r²SCAN run on IrPt11Ag4 intermetallic (Amm2), short dopant–dopant distance finished: d_min(Ir–Ir) = 2.674 Å